Simulation summary

| compound | symmetry | system | method | remark | ideal shear strength (ISS) taken as the first peak in true stress [GPa] | γ_eng at τ_peak [%] |
|---|---|---|---|---|---|---|
| AlN | P63mc | wurtzite-type, shear along [1-100] on (0001) superimposed on a constant 4 GPa hydrostatic pressure, other stresses relaxed, stress and strain excluding the hydrostatic preload | RPBE | not checked against measurements | 19.1 | 28 |